DFT results

Hf5Al11 in P4mm by r²SCAN -> electrons per atom (filled shells, Hf 5d) 3.4, band centre from the Fermi level (filled shells, Hf 5d) -2.36 eV, electrons per atom (filled shells, Al 3p) 2.1, band centre from the Fermi level (filled shells, Al 3p) -3.74 eV